{"formula": "CrPt₄", "sg": "No. 87", "xc": "MACE-MPA-0 (machine-learned potential)", "remark": "not the ground state", "B_0 [GPa]": 228}
{"formula": "Cl", "sg": "Pbca", "case": "at 8 GPa", "xc": "r2SCAN+rVV10", "m_e* [m₀]": 1.03}
{"formula": "InAlPAs", "sg": "No. 156", "xc": "DFT-r2SCAN", "a-axis length [Å]": 4.071, "lattice parameter c [Å]": 6.747, "theoretical density [g cm⁻³]": 4.248, "average nearest-neighbour interatomic distance [Å]": 2.478}
{"formula": "SnZr₃Se₆Te₂", "sg": "No. 156", "case": "at p = 4.5 GPa", "xc": "rev-vdW-DF2", "calculated band gap [eV]": 0.00}
{"formula": "Mo2Al3", "sg": "I4/mmm", "case": "-2.4% biaxial strain in the (001) plane", "xc": "PET-MAD-S 1.6 (machine-learned potential)", "volume [Å³/atom]": 14.9}
{"formula": "La3YLu2O9", "sg": "P3m1", "xc": "MACE-MPA-0 (machine-learned potential)", "volume [Å³/atom]": 14.8}
{"formula": "α-AgSbS2", "sg": "C2/c", "case": "-1.2% biaxial strain in the (100) plane", "xc": "DFT-PBEsol", "m_e* [m₀]": 0.42}
{"formula": "Sc4C2SbAs", "sg": "P-6m2", "case": "-1% biaxial strain in the (11-20) plane", "xc": "DFT-r2SCAN", "volume [Å³/atom]": 17.1}
{"formula": "LiAgTlAlS₄", "sg": "No. 82", "xc": "HSEsol", "calculated direct gap E_g,dir [eV]": 2.205}
{"formula": "ReWMo₂Se₈", "sg": "No. 44", "xc": "rev-vdW-DF2", "DOS near E_F (about ±0.4 eV) [states/eV per atom]": 0.225}
{"formula": "InB₃N₄", "sg": "No. 44", "xc": "PET-MAD-S 1.6+D3(BJ) (machine-learned potential)", "enthalpy of formation [eV per atom]": -0.20}
{"formula": "ScPt₂Zn", "sg": "No. 123", "xc": "MACE-MPA-0 (machine-learned potential)", "Voigt–Reuss–Hill shear modulus [GPa]": 40.67, "E_VRH [GPa]": 111.9, "elastic stiffness coefficient c11 [GPa]": 165.5, "elastic stiffness coefficient c12 [GPa]": 153.3, "elastic stiffness coefficient c13 [GPa]": 110.5, "elastic stiffness coefficient c33 [GPa]": 285.7}